DFT results

HfTiZr2N4 [Pmm2] (2 + 2 superlattice) was studied in PBEsol, where its mean distance from Ti to its 6 nearest neighbours equals 2.187 Å.